Computed values

SevenNet-0 (machine-learned potential) run on NbWO5 (space group Pmmm) finished: lowest optical phonon frequency at Γ (imaginary shown as negative) = -168.5 cm^-1
r2SCAN meta-GGA run on rock-salt PbSe, under 2 GPa finished: m_e* = 0.14 m_e [experimental value: PbSe (Fm-3m) at ambient pressure: electron mass = 0.07 m_e (300 K)]